cubic ScRuNiIn in F-43m, No. 216 | DFT-PBEsol | formation energy -0.38 eV per atom